An O vacancy (charge +1; the missing O was bonded to 1 In, 1 Ga and 1 Zn; nearest metals Zn at 1.9 Å, In at 2.1 Å, Ga at 2.1 Å, Ga at 3.1 Å and Zn at 3.7 Å) in amorphous InGaZnO4 with a low mass density of 4.75 g cm⁻³ was studied in DFT-HSE06 (remark: not checked against measurements; a learned potential made the glass), where its energy relative to the average of the two neighboring charge states (positive if this form is never stable) equals 0.22 eV.